formula	symmetry	theory	result
Mo3W2Cu5Sr10O30	P-1	r²SCAN+U	ΔE_hull 27 meV/atom; crystal density 6.25 g/cm^3
HfMnMgSe4	Imma	r2SCAN	E(VB) − E(VB−1) in the spin channel of the valence-band maximum 0.00 eV
C34H26	P-1	r²SCAN+rVV10	me* 3.30 m0
NiPdB2O6	R-3	r²SCAN+U shifted to the HSE06 gap	refractive index perpendicular to the c axis at 589 nm 2.71; index of refraction along c at a wavelength of 589 nm 2.41
K3SnHF8	C2/c	r²SCAN shifted to the HSE06 gap	refractive index in the long-wavelength limit 1.38; optical dielectric constant 1.91; real part of the complex refractive index at 589 nm 1.39; long-wavelength refractive-index anisotropy 0.017; birefringence value (Δn) at λ = 589 nm 0.017; Abbe number Vd 100
AgCuNi2Sc4	R-3m	r2SCAN	cell volume per atom 17.0 Å3/atom
Ru3Cr	P63/mmc	r2SCAN	Im ε_inter at ħω = 0.5 eV 126; Im ε_inter at ħω = 0.75 eV 67; Im ε_inter at ħω = 1 eV 39; Im ε_inter at ħω = 1.25 eV 36; Im ε_inter at ħω = 1.5 eV 41; Im ε_inter at ħω = 2 eV 57
Ga5P3Se3	Pmm2	r2SCAN	Pugh ratio (K/G) 1.62; longitudinal speed of sound 4.87 km/s; shear wave velocity 2.84 km/s; mean sound speed 3.15 km/s; Debye temp. 333 K; minimum lattice thermal conductivity κ_min 0.74 W/(m K)
PuPtK2O6	Fm-3m	r2SCAN	cell volume per atom 13.5 Å3/atom
Cr(PO4)F	C2/c	r²SCAN+U	chromium electric field gradient (Vzz) 4.33 ×10²¹ V/m²; Cr quadrupolar asymmetry parameter ηQ 0.81; Cr quadrupolar coupling magnitude 15.7 MHz; highest NQR transition frequency for Cr 8.67 MHz; phosphorus electric field gradient (Vzz) 0.83 ×10²¹ V/m²; P quadrupolar asymmetry parameter ηQ 0.56
W4Zn3MgO16	P2	HSE06	theoretical band gap with SOC 4.48 eV
ZnCdK4Ge2	C2/m	r2SCAN	K 3p PDOS per atom integrated over occupied states 6.0; centroid of the occupied K 3p PDOS (E_VBM = 0) -15.37 eV; Cd 4d PDOS per atom integrated over occupied states 10; centroid of the occupied Cd 4d PDOS (E_VBM = 0) -9.03 eV; Zn 3d PDOS per atom integrated over occupied states 10; centroid of the occupied Zn 3d PDOS (E_VBM = 0) -7.12 eV
PdBaSeO6	P312	r2SCAN	K0 108 GPa
In5AgTe4Se4	P-42m	r²SCAN+rVV10	Bader partial charge averaged over Ag sites 0.10 e; Bader partial charge averaged over In sites 0.97 e; Bader partial charge averaged over Te sites -0.47 e; Bader partial charge averaged over Se sites -0.77 e
NiNa3K3F8	R-3m	HSE06	theoretical band gap Eg 6.22 eV
EuCa3N2I2	Pm	r2SCAN	μ0M 0.44 T